Calculated properties

vitreous Zr2Al2O7, reaction Al-O + HF → Al-F + H-O of one molecule with one Al-O bond, at one 2 Å bond picked as typical, with the attacked Al bonded to 6 O, and the leaving O to 2 Al and 1 Zr at angles of 98° and 126° to the bond, in the product
functional: r2SCAN+rVV10
remark: a learned potential made the glass; other bonds change too; the molecule falls apart with no barrier
distance between the attacked Al and the leaving O: 2.50 Å
distance from the molecule-derived F to the attacked Al site: 1.81 Å
separation between the incoming molecule's F and the transferred H: 3.24 Å
separation between the departing oxygen and the hydrogen being transferred: 0.98 Å